With r2SCAN, we obtain for the nitrogen self-interstitial in wurtzite aluminum nitride (charge +1, Cs symmetry, local vibrational mode: the only one, mainly a stretch of N-N) a ν_harm(¹⁵N) − ν_harm(¹⁴N) for isotopic substitution of the defect N of -25.7 cm⁻¹ and a Δω_harm (¹⁴N → ¹⁵N, one N at 1.27 Å from the defect N) of -24.3 cm⁻¹.
With r2SCAN, we obtain for a carbon dopant on a silicon site complexed with a germanium dopant on a silicon site in low quartz (silica) (charge 0, C1 symmetry, local vibrational mode: the 2nd highest of 5, in a phonon gap) (remark: its lab check passed, but had no case like this) a change in harmonic wavenumber when the defect's carbon-12 atom is replaced by carbon-13 of -16.3 cm⁻¹.
With r2SCAN, we obtain for interstitial O next to interstitial O in 4H-SiC [P63mc] (4H polytype, charge -2, Cs symmetry, local vibrational mode: the only one found about its light atoms, an asymmetric C-O-Si stretch) a ¹⁶O → ¹⁸O isotope shift of the harmonic frequency (both defect O atoms substituted) of -41.9 cm⁻¹ and a Δν_harm (¹²C→¹³C, one C at 1.44 Å from defect O) of -10.4 cm⁻¹.
Calculations on a lattice vacancy complexed with the hydrogen interstitial in silicon-I (charge -1, C3v symmetry, local vibrational mode: the highest of 2, mainly a stretch of Si-H) with r2SCAN (remark: the ground state's spin is unsure) yield a change in harmonic wavenumber upon deuteration at the defect's H site of -603.5 cm⁻¹, a harmonic H/D frequency ratio with the defect's H replaced by D of 1.391 and a ²⁸Si→³⁰Si isotope shift of the harmonic frequency for one Si atom 1.48 Å from the defect's H of -2.3 cm⁻¹.